DFT results

crystal  case  functional  remark  oxygen 1s core-level binding energy minus its mean value in the film without defects [eV]
amorphous InGaZnO4 of low density (4.75 g/cm³)  O atom (neighbours Zn at 1.96 Å (which has 3 O), In at 2.09 Å (5 O), In at 2.12 Å (5 O); 3.19 Å from the defect) at interstitial H (charge -1; as H on metal; nearest metals Zn at 1.6 Å, Zn at 1.7 Å, Ga at 3.7 Å, In at 3.8 Å and Zn at 3.9 Å)  r2SCAN ΔSCF  not checked against measurements; a learned potential made the glass; usually not the lowest form at this charge; includes a lasting rearrangement of the glass; without the cell's charged background, about 0.2 eV higher per unit of positive charge  -0.94